First-principles data

solid Hf2(C8H14NO2)2(OiPr)6 (C8H14NO2 has SMILES COCCN=C(C)C=C(C)[O-]), molecular crystal, space group P-1, 1 formula unit per primitive cell, hypothetical packing copied from the Zr analogue by rev-vdW-DF2 => mean Hf-O bond length 2.072 angstrom, mean Hf-N bond length 2.306 angstrom, average bridged Hf–Hf distance 3.557 angstrom, nearest C–H distance between neighboring molecules 2.69 angstrom, smallest intermolecular H–H separation 2.22 angstrom, nearest O–H distance between neighboring molecules 2.61 angstrom